HISS gives a sheet of CrSCl in P3m1 (3 layers) (remark: doubtful) an electron affinity of 6.51 eV.